Within r2SCAN meta-GGA, Nb$_2$PbB$_3$ (Cmmm, orthorhombic) is found to have a magnetic moment per atom of 0.0 μ_B/atom. Within r2SCAN meta-GGA, CsCuCl$_2$ (I4/mcm, tetragonal) is found to have a magnetic moment per atom of 0.0 μ_B/atom. Ba$_7$Si$_{21}$N$_{32}$ (Pm, monoclinic) was studied in r2SCAN meta-GGA, where its magnetic moment per atom equals 0.0 μ_B/atom. Within r²SCAN+rVV10, ScTe$_2$ (Pa-3, cubic) (remark: the magnetic order is undecided) is found to have a magnetic moment per atom of 0.2 μ_B/atom. Within r2SCAN meta-GGA, Ni$_3$InC (P6$_3$/mmc, hexagonal) is found to have a magnetic moment per atom of 0.0 μ_B/atom. Within r²SCAN+rVV10, Cd$_2$Be$_5$Te$_7$ (I-4m2, tetragonal) is found to have a magnetic moment per atom of 0.0 μ_B/atom. Na$_2$Mg$_2$NiGa$_4$Al$_{18}$Ti$_2$O$_{41}$ (R3m, rhombohedral) was studied in r2SCAN meta-GGA, where its magnetic moment per atom equals 0.0 μ_B/atom. EuAg12Cd11Ga12Te36 (Cm) was studied in r²SCAN+rVV10 (remark: the magnetic order is undecided), where its magnetic moment per atom equals 0.1 μ_B/atom. Within r2SCAN meta-GGA, Mn$_2$FeRh$_4$Sn (Pmmn, orthorhombic) is found to have a magnetic moment per atom of 1.8 μ_B/atom. CsTi$_{18}$B$_{18}$O$_6$N$_6$ (P-62m, hexagonal) was studied in r²SCAN+rVV10, where its magnetic moment per atom equals 0.0 μ_B/atom. Within HSE06 hybrid DFT, germanium oxide (I4/m, tetragonal) is found to have a magnetic moment per atom of 0.0 μ_B/atom. Sc$_6$Ni$_{13}$Pt$_3$Si$_7$ (R3m, rhombohedral) was studied in r2SCAN meta-GGA, where its magnetic moment per atom equals 0.0 μ_B/atom. Within r2SCAN meta-GGA, Ca$_2$VN$_3$ (C2/c, monoclinic) is found to have a magnetic moment per atom of 0.0 μ_B/atom. Mg2ThO4 (P4/nmm) was studied in r²SCAN+U, where its magnetic moment per atom equals 0.0 μ_B/atom. Within r²SCAN+rVV10, H$_6$SiC$_2$P$_2$O$_6$ (R-3, rhombohedral) is found to have a magnetic moment per atom of 0.0 μ_B/atom. Within r²SCAN+rVV10, Ni2SnSe2 (I4/mmm) is found to have a magnetic moment per atom of 0.2 μ_B/atom.